## RbSn2AsBr2 [P-6m2, hexagonal], Cl replacing Br (Cl(Br)), 1/8 substitution
HSE06 results
remark: doubtful
calculated widest gap near the Fermi level: 0.294 eV